RPBE//r2SCAN+rVV10 predicts that the ligand transfer F* + Si(CH3)3(NMe2) → NMe2* + SiF(CH3)3, which hands NMe2 to a top Hf atom (originally bonded to 5 F and 3 O) on fluorinated m-HfO2(-111) with 18.3 F/nm² (A = 1.31 nm² per surface cell) (remark: not checked against measurements; the starting site has a lower form; the surface is metastable, as it has a lower form) has an adsorption energy before reaction (negative if bound) of 0.54 eV, a reaction energy (from the separated reactants to the separated products) of 0.27 eV, a reaction energy (from the separated reactants to the adsorbed products, before desorption) of 0.29 eV, a desorption energy of the gaseous product of -0.03 eV and a reaction energy (from the separated reactants to the separated products, in the surface's lowest form found) of 0.10 eV.